{"formula": "gas-phase reaction Si(vinyl)Cl3 → SiCl3 + vinyl", "xc": "r2SCAN-D4//PBE0-D3(BJ)", "remark": "not checked against measurements", "bond dissociation enthalpy at 298 K [kJ/mol]": 384.9}
{"formula": "gas-phase reaction Nb(OtBu)5 → Nb(OtBu)4 + OtBu", "xc": "ωB97M(2)//PBE0-D3(BJ)", "remark": "not checked against measurements", "bond dissociation enthalpy at 298 K [kJ/mol]": 366.1}
{"formula": "the gas-phase reaction Zn(NMe2)2 → Zn(NMe2) + NMe2", "xc": "PBE0-D3(BJ)", "remark": "not checked against measurements", "bond dissociation enthalpy at 298 K [kJ/mol]": 271.9, "reaction entropy at 298 K and 1 bar [J/(mol K)]": 190}
{"formula": "gas-phase reaction GeMe3(NEt2) → GeMe3 + NEt2", "xc": "PBE0-D3(BJ)", "remark": "not checked against measurements", "bond dissociation enthalpy at 298 K [kJ/mol]": 294.1, "reaction entropy at 298 K and 1 bar [J/(mol K)]": 188}
{"formula": "gas-phase reaction Bi(OH)3 → Bi(OH)2 + OH", "xc": "ωB97M(2)//PBE0-D3(BJ)", "remark": "not checked against measurements", "bond dissociation enthalpy at 298 K [kJ/mol]": 336.3}
{"formula": "the gas-phase reaction BH2(NH2) → BH2 + NH2", "xc": "CCSD(T)//PBE0-D3(BJ)", "remark": "not checked against measurements", "bond dissociation enthalpy at 298 K [kJ/mol]": 585.8}
{"formula": "gas-phase reaction SiH3(OtBu) → SiH2(OtBu) + H", "xc": "ωB97M-V//PBE0-D3(BJ) in PySCF", "bond dissociation enthalpy at 298 K [kJ/mol]": 388.5}
{"formula": "gas-phase reaction SnCl3(NH2) → SnCl2(NH2) + Cl", "xc": "ωB97M-V//PBE0-D3(BJ)", "bond dissociation enthalpy at 298 K [kJ/mol]": 353.5, "Gibbs energy of reaction at 298 K and 1 bar [kJ/mol]": 314, "Gibbs energy of reaction at 500 K and 1 bar [kJ/mol]": 286, "Gibbs energy of reaction at 700 K and 1 bar [kJ/mol]": 258}
{"formula": "gas-phase reaction ReCp(CO)2(SMe2) → ReCp(CO)(SMe2) + CO", "xc": "r2SCAN-D4//PBE0-D3(BJ)", "remark": "not checked against measurements", "bond dissociation enthalpy at 298 K [kJ/mol]": 300.8}
{"formula": "gas-phase reaction SeMe(NHtBu) → SeMe + NHtBu", "xc": "CCSD(T)//PBE0-D3(BJ)", "remark": "not checked against measurements", "bond dissociation enthalpy at 298 K [kJ/mol]": 228.4}
{"formula": "gas-phase reaction MoF5(NEt2) → MoF5 + NEt2", "xc": "ωB97M-V//PBE0-D3(BJ)", "remark": "not checked against measurements; unsure, as CCSD(T) disagrees", "bond dissociation enthalpy at 298 K [kJ/mol]": 181.5, "Gibbs energy of reaction at 298 K and 1 bar [kJ/mol]": 120, "Gibbs energy of reaction at 500 K and 1 bar [kJ/mol]": 78, "Gibbs energy of reaction at 700 K and 1 bar [kJ/mol]": 37}
{"formula": "gas-phase reaction TaCl(NMe2)4 → Ta(NMe2)4 + Cl", "xc": "ωB97M-V//PBE0-D3(BJ)", "bond dissociation enthalpy at 298 K [kJ/mol]": 414.2, "Gibbs energy of reaction at 298 K and 1 bar [kJ/mol]": 373, "Gibbs energy of reaction at 500 K and 1 bar [kJ/mol]": 346, "Gibbs energy of reaction at 700 K and 1 bar [kJ/mol]": 319}